{"formula": "Tl3OI", "sg": "Pm-3m", "xc": "HISS+SOC", "atomic volume [Å³ per atom]": 29.6}
{"formula": "InBN2", "sg": "I-42d", "xc": "PBEsol", "theoretical Eg (direct) [eV]": 1.876}